Computed values

Crystal	Space group	Method	Remark	Formation energy per atom [eV/atom]
VMoNi4	Pmmn	DFT-HSE06	doubtful: it includes the strain energy of another functional's geometry	0.0